Calculated properties

## SiO₂-covered Si(110), Si atom (bonded to 1 O at 1.66 Å and 3 Si at 2.32 to 2.35 Å; 4.9 Å from the defect's centre; 1.1 Å into the Si from the interface) at interstitial H (charge -1; 0.3 Å into the Si from the interface) in a stack
HSE06 hybrid DFT results
remark: one small model of the interface
q_IAO(Si) in the ground state: 0.52 e